Formula	Case	Method	Remark	Shortest As_ads–Ti_surf bond distance [Å]
AsH3/TiN(100) adsorption system with a bare substrate	molecularly adsorbed at 0.86 per nm²	RPBE	the program warned about an electronic state	2.98